Calculated properties

wurtzite GaN (P63mc), Al on Ga's site next to interstitial N, charge 0, spin 1/2, about C1 symmetry, nucleus: Ga with 4 N at 1.91 to 1.95 Å, 2.49 Å from the atom with the most spin
functional: HSE06
⁶⁹Ga quadrupolar coupling constant C$_{Q}$: 30.9 MHz
electric field gradient asymmetry parameter: 0.49
spin density integrated over the atom's Voronoi cell: 0.031 electrons
s contribution to the site's PAW-sphere spin magnetisation: 0.009 electrons
p-orbital spin population in the atom's PAW sphere: 0.023 electrons
d-projected spin magnetization within the atom's PAW sphere: 0.013 electrons

beta-gallium oxide, vacancy-F pair (V$_{\mathrm{Ga}}$–F$_{\mathrm{O}}$), charge -1, spin 1/2, on the Ga site with 4 O at a mean 1.84 Å and the O site with 3 Ga at a mean 1.91 Å, about Cs symmetry, nucleus: Ga with 4 O at 1.83 to 1.87 Å, 3.23 Å from the atom with the most spin, mean of 2 alike
functional: PBEsol on HSE06 geometries
⁶⁹Ga quadrupolar coupling constant C$_{Q}$: 15.3 MHz
spin density integrated over the atom's Voronoi cell: -0.001 electrons

IGZO (InGaZnO$_{4}$) (P2/m), F-F pair (F$_{\mathrm{i}}$–F$_{\mathrm{i}}$), Ga and Zn ordered in rows, charge -1, spin 1/2, about Cs symmetry, nucleus: Ga with 1 F at 1.89 Å and 5 O at 1.91 to 2.11 Å, 1.91 Å from the atom with the most spin, mean of 2 alike
functional: HSE06
remark: this charge is never the stable one
⁶⁹Ga quadrupolar coupling constant C$_{Q}$: -23.7 MHz
electric field gradient asymmetry parameter: 0.82
spin density integrated over the atom's Voronoi cell: -0.007 electrons
s contribution to the site's PAW-sphere spin magnetisation: -0.004 electrons
p-orbital spin population in the atom's PAW sphere: -0.007 electrons
d-projected spin magnetization within the atom's PAW sphere: -0.001 electrons